With PBEsol, we obtain for the (11-20) surface of CoPdNi (space group P3m1) (5.2 Å film) a surface energy of 2.19 J/m2.
With r²SCAN, we obtain for the (010) surface of NiCu5 (space group C2/m) (7.2 Å film) (remark: doubtful: it includes the strain energy of another functional's geometry) a surface energy of 1.86 J/m2.